Calculated properties

[phonons at Γ and the response to a field (r2SCAN)] Cu2CdSiTeS3 (space group Cm): AMSET input static dielectric constant ε0 = 10.6, effective polar phonon energy = 26 meV
[HSE06] NaTa3O8 (space group Ibam): lattice contribution to the thermal conductivity at room temperature, maximum over all directions (Boltzmann transport, HSE06) = 3.99 W/mK
[r2SCAN+rVV10] SrP6N12H4 (space group #42): density = 3.04 g/cc, decomposition energy ΔEd (compound minus competing phases) = -12 meV per atom, cohesive energy Ec = 4.64 eV atom⁻¹
[r2SCAN] Ti4VBi2 (space group #140): net magnetic moment μ = 0.00 μ_B/atom
[HSE06] CuSbS3 (space group #14): theoretical VBM–CBM gap = 1.74 eV
[r2SCAN] wurtzite-stannite Cu2ZnGeS4 (space group Pmn21): atomic volume = 18.5 Å³ per atom
[the Boltzmann equation for a metal (r2SCAN, scaled by Ziman's formula, with PBEsol's spin-orbit correction)] Zr5Pb3O (space group P63/mcm): electrical resistivity due to phonon scattering at 77 K in the Ziman approximation, using r2SCAN with any correction for spin-orbit interaction = 17.41 uOhm cm
[r2SCAN] (10-1)-oriented LiNd2S3 surface (space group #12): workfunction = 2.66 eV
[HSE06] MgSc2O4 (space group #64): theoretical smallest direct band-gap energy Eg,dir = 5.25 eV, density = 3.67 g/cc, decomposition energy ΔEd (compound minus competing phases) = 244 meV per atom
[r2SCAN] CsCu3TiSe4 (space group #3): bulk modulus B = 22 GPa
[r2SCAN] Mg3Ga2Se6 (space group #5), temperature: 300: lattice thermal conductivity κL in the c direction at room temperature from the phonon BTE with the r2SCAN functional = 6.88 W/mK
[r2SCAN] scheelite ZrGeO4: lightest principal electron mass = 0.91 mₑ, heaviest principal electron mass = 3.67 mₑ, vertical energy gap from the conduction band edge to the next band up = 0.51 eV, minimum energy separation to the next conduction band for states near the CBM = 0.35 eV, energy of the lowest opposite-spin conduction state above the conduction band minimum = 0.00 eV, minimum eigenvalue of the hole effective-mass tensor = 2.29 mₑ
[G0W0@r2SCAN] LaBiF6 (space group #38), start: r²SCAN: G0W0-corrected r2SCAN minimum direct band gap = 8.21 eV, offset of the smallest direct gap above the band gap in G0W0 starting from r2SCAN = 0.22 eV
[r2SCAN+U] Mg2V4O9 (space group #2): density = 4.40 g/cc, decomposition energy ΔEd (compound minus competing phases) = 36 meV per atom
[r2SCAN+rVV10] AlI2Cl5 (space group Pmn21): ΔEf = -0.93 eV atom⁻¹
[r2SCAN] SrCaGe (space group Pnma): theoretical Kane energy at the minimum direct band gap = 2.18 eV